With a collision-limit estimate on CCSD(T)//PBE0-D3(BJ) with Lindemann falloff, we obtain for the gas-phase reaction PtCl2 → PtCl + Cl (remark: not checked against measurements; the program warned about an electronic state; spin-orbit coupling is treated only roughly) a log10 of the upper limit to the rate constant in s⁻¹ at 300 °C in 100 Pa of N2 of -19.9.

With a collision-limit estimate on r²SCAN-D4//PBE0-D3(BJ) with Lindemann falloff, we obtain for the gas-phase reaction CH3CH2CH3 → C2H5 + CH3 (remark: not checked against measurements) a log10 of the upper limit to the rate constant in s⁻¹ at 300 °C in 100 Pa of N2 of -11.2.

Calculations on the gas-phase reaction Pt(CH3)2(cod) → Pt(cyclo[CH2CH2CHCHCH2CHCHCH])(CH3) + CH4 (cod: 1,5-cyclooctadiene) with transition-state theory on PBE0-D3(BJ) with Lindemann falloff (remark: the same calculation in ωB97M-V missed its lab check on main-group rates; a bond opens before this saddle, over an unknown barrier) yield a log10 of the upper limit to the rate constant in s⁻¹ at 300 °C in 100 Pa of N2 of -6.2.

With a collision-limit estimate on CCSD(T)//PBE0-D3(BJ) with Lindemann falloff, we obtain for the gas-phase reaction Ru(CH2CHCH2)2(cod) → Ru(CH2CHCH2)2 + cod (cod: 1,5-cyclooctadiene) (remark: not checked against measurements; a ground state's spin is unsure) a log10 of the upper limit to the rate constant in s⁻¹ at 300 °C in 100 Pa of N2 of -1.8.

With a collision-limit estimate on ωB97M(2)//PBE0-D3(BJ) with Lindemann falloff, we obtain for the gas-phase reaction Al(CH2CHCH2)(N(CH3)2)2 → Al(CH2CHCH2)(N(CH3)2) + N(CH3)2 (remark: not checked against measurements) a log10 of the upper limit to the rate constant in s⁻¹ at 300 °C in 100 Pa of N2 of -16.5.

Calculations on the gas-phase reaction CH3N(CH3)CHO → CH3N(CH2)CHO + H with a collision-limit estimate on ωB97M-V//PBE0-D3(BJ) with Lindemann falloff (remark: not checked against measurements) yield a log10 of the upper limit to the rate constant in s⁻¹ at 300 °C in 100 Pa of N2 of -18.6.

With a collision-limit estimate on ωB97M-V//PBE0-D3(BJ) with Lindemann falloff, we obtain for the gas-phase reaction Al(CH3)2Cl → Al(CH3)Cl + CH3 (remark: not checked against measurements) a log10 of the upper limit to the rate constant in s⁻¹ at 300 °C in 100 Pa of N2 of -14.7.

Calculations on the gas-phase reaction Rh(Me-amd)(CO)2 → Rh(CO)2 + Me-amd (Me-amd: N,N'-dimethylacetamidinate) with a collision-limit estimate on PBE0-D3(BJ) with Lindemann falloff (remark: not checked against measurements) yield a log10 of the upper limit to the rate constant in s⁻¹ at 300 °C in 100 Pa of N2 of -12.8.

Calculations on the gas-phase reaction BCl3 → BCl2 + Cl with a collision-limit estimate on ωB97M(2)//PBE0-D3(BJ) with Lindemann falloff (remark: not checked against measurements) yield a log10 of the upper limit to the rate constant in s⁻¹ at 300 °C in 100 Pa of N2 of -31.6.

With a collision-limit estimate on ωB97M-V//PBE0-D3(BJ) with Lindemann falloff, we obtain for the gas-phase reaction SiCl3CH3 → CH3 + SiCl3 (remark: not checked against measurements) a log10 of the upper limit to the rate constant in s⁻¹ at 300 °C in 100 Pa of N2 of -17.9.

With a collision-limit estimate on PBE0-D3(BJ) with Lindemann falloff, we obtain for the gas-phase reaction Ir(Me-amd)(CO)2 → Ir(Me-amd)(CO) + CO (Me-amd: N,N'-dimethylacetamidinate) (remark: not checked against measurements) a log10 of the upper limit to the rate constant in s⁻¹ at 300 °C in 100 Pa of N2 of -8.5.

With a collision-limit estimate on r²SCAN-D4//PBE0-D3(BJ) with Lindemann falloff, we obtain for the gas-phase reaction MoOBr3 → MoOBr2 + Br (remark: not checked against measurements) a log10 of the upper limit to the rate constant in s⁻¹ at 300 °C in 100 Pa of N2 of -11.0.

With a collision-limit estimate on ωB97M(2)//PBE0-D3(BJ) with Lindemann falloff, we obtain for the gas-phase reaction Rh(acac)(cod) → Rh(acac) + cod (acac: acetylacetonate, cod: 1,5-cyclooctadiene) (remark: not checked against measurements; a ground state's spin is unsure) a log10 of the upper limit to the rate constant in s⁻¹ at 300 °C in 100 Pa of N2 of -15.7.

Calculations on the gas-phase reaction Al(CH3)ClF → Al(CH3)F + Cl with a collision-limit estimate on ωB97M-V//PBE0-D3(BJ) with Lindemann falloff (remark: not checked against measurements) yield a log10 of the upper limit to the rate constant in s⁻¹ at 300 °C in 100 Pa of N2 of -29.6.

Calculations on the gas-phase reaction SiCl3OH → SiCl3O + H with a collision-limit estimate on ωB97M(2)//PBE0-D3(BJ) with Lindemann falloff (remark: not checked against measurements) yield a log10 of the upper limit to the rate constant in s⁻¹ at 300 °C in 100 Pa of N2 of -30.3.

Calculations on the gas-phase reaction Al(C2H5)2(CH3O) → Al(C2H5)(CH3O) + C2H5 with a collision-limit estimate on ωB97M-V//PBE0-D3(BJ) with Lindemann falloff (remark: not checked against measurements) yield a log10 of the upper limit to the rate constant in s⁻¹ at 300 °C in 100 Pa of N2 of -9.8.